Calculated properties

TeAsCl (P3m1, no. 156) | RPA@r2SCAN | heat of formation -0.34 eV per atom
TeSe₃O₈ (C2, no. 5) | HSE (remark: doubtful: it includes the strain energy of another functional's geometry) | heat of formation -0.69 eV per atom
SrPtSb₂O₆ (R3, no. 146) | LDA (remark: doubtful: it includes the strain energy of another functional's geometry) | heat of formation -1.54 eV per atom
SbSe₂ (R3̄m, no. 166) | r2SCAN+D3(BJ) | heat of formation -0.18 eV per atom
Sr₄Ir₄Ga₂PbGe (I4mm, no. 107) | PET-OMAD-S (machine-learned potential) | heat of formation -0.44 eV per atom
TaNbRu₄ (P3̄m1, no. 164) | HSE | heat of formation -0.15 eV per atom
Co₂Cu₂NiAg (Amm2, no. 38) | SevenNet-0 (machine-learned potential) | heat of formation 0.25 eV per atom
Cu3AuZn (C2/c) | HSE | heat of formation -0.11 eV per atom
Ag₂NiSn (P3m1, no. 156) | LAK (remark: doubtful: it includes the strain energy of another functional's geometry) | heat of formation 0.30 eV per atom
Hg₂GaBi₅ (Cm, no. 8) | BEEF-vdW (remark: doubtful: it includes the strain energy of another functional's geometry) | heat of formation 0.18 eV per atom
In₂CdTe₂ (P2₁/m, no. 11) | r²SCAN | heat of formation -0.26 eV per atom
Mg2HfTiN4 (P-1), P-1 order | HSE | heat of formation -1.54 eV per atom
SnGe₅S₂Se₄ (C2/m, no. 12) | GGA-PBEsol | heat of formation -0.26 eV per atom
Sb₃InTe₆ (R3̄m, no. 166), ordered R3̄m structure with 17% unlike-atom pairs | rev-vdW-DF2 | heat of formation -0.16 eV per atom
MoTiSn₂Se₈ (C2/m, no. 12) | PET-OMat-S (machine-learned potential) | heat of formation -0.51 eV per atom
Pd₃Cu₃Sn₂ (Pmmm, no. 47) | HSE | heat of formation -0.41 eV per atom
MgIn₂SiO₆ (R3̄, no. 148) | MACE-MPA-0 (machine-learned potential) | heat of formation -2.21 eV per atom
PdAuAg2Sn6 (P2) | optB86b-vdW (remark: doubtful: it includes the strain energy of another functional's geometry) | heat of formation -0.08 eV per atom
Ni2CoCuIn8 (P422) | PET-OMat-S (machine-learned potential) | heat of formation -0.05 eV per atom
AgZnAsO₄ (I4̄, no. 82) | SCAN (remark: doubtful: it includes the strain energy of another functional's geometry) | heat of formation -1.23 eV per atom
Ti₂Cr₂C₃N (R3̄m, no. 166) | WC (remark: doubtful: it includes the strain energy of another functional's geometry) | heat of formation -0.79 eV per atom
Pd₂Al (I4/mcm, no. 140) | PBEsol+SOC (remark: doubtful: it includes the strain energy of another functional's geometry) | heat of formation -0.67 eV per atom
Zr₄MoN₄ (I4/m, no. 87) | GGA-PBEsol | heat of formation -1.63 eV per atom
IrNiP (P4/nmm, no. 129) | RPA@r2SCAN (remark: doubtful: it includes the strain energy of another functional's geometry) | heat of formation -0.34 eV per atom
V₅Pd (C2/m, no. 12) | GGA-PBEsol | heat of formation -0.13 eV per atom
Co₅Ga₆ (Immm, no. 71) | r²SCAN | heat of formation -0.21 eV per atom
Zr₃V₂C₃N₂ (I4/mmm, no. 139) | MACE-MPA-0 (machine-learned potential) | heat of formation -0.95 eV per atom
Y₃PdAg₂ (P4/mmm, no. 123) | WC (remark: doubtful: it includes the strain energy of another functional's geometry) | heat of formation -0.53 eV per atom
SnSiSSe₃ (P2₁/m, no. 11) | rev-vdW-DF2 | heat of formation -0.36 eV per atom
Ti₄AlN₃ (P6₃/mmc, no. 194) | r2SCAN+rVV10 (remark: doubtful: it includes the strain energy of another functional's geometry) | heat of formation -1.71 eV per atom
CaCu₂S₂ (P3̄m1, no. 164) | GGA-PBEsol | heat of formation -1.00 eV per atom
C₂₀H₁₈ (C2, no. 5) | rVV10 | heat of formation -0.09 eV per atom